DFT results

DFT-PBE run on HfIrSi₂(100) surface [Pmn2₁], 6.1 Å thin film finished: work function = 4.42 eV
DFT-PBEsol run on TaGe2 [P6222], (0001) surface, 11.2 Å film finished: surface energy = 2.03 J/m²